In2O (Pn-3m, cubic) by PBE => V/N 22.4 Å^3/atom
ordered AgIn0.5Ga0.5Se2 (I-4, tetragonal), (110)-plane biaxial strain: +2.4% by PBEsol => c-axis length 11.80 angstrom, density 5.619 g/cc, average distance from each atom to its closest neighbor 2.517 angstrom, shortest Ga nearest-neighbour distance 2.449 angstrom, maximum first-shell bond length around gallium 2.465 angstrom, out-of-plane strain normal to (110) -2.330 %
BiSbTe3, nanosheet by PBE => calculated minimum direct band gap 1.043 eV
BiScO3 (P4mm, tetragonal) by PBEsol (remark: without LO-TO splitting) => top zone-centre optical mode 606 cm⁻¹